First-principles data

## Hf$_{3}$Si$_{5}$C$_{8}$ (P$\bar{4}$, tetragonal)
LDA results
direction-averaged hole mass m$_{h}$ (harmonic mean): 0.746 m₀

## Li$_{6}$CS (P$\bar{6}$m2, hexagonal), biaxial ε$_{∥}$ = -1.5%, (0001) plane
PBE results
strain perpendicular to the (0001) plane: 0.215 %

## Ca$_{2}$ZnH$_{6}$ (I4/mmm, tetragonal)
r2SCAN results
E$_{f}$: -0.41 eV per atom

## BaSrHf2O6 (P4/mmm), -1% uniaxial strain along [110]
r2SCAN results
cell parameter a: 4.121 Å
unit-cell parameter c: 8.281 Å
density: 8.004 g/cm3
average nearest-neighbor distance: 2.225 Å
shortest Hf nearest-neighbour distance: 2.042 Å
longest Hf–neighbour distance in the first coordination sphere: 2.098 Å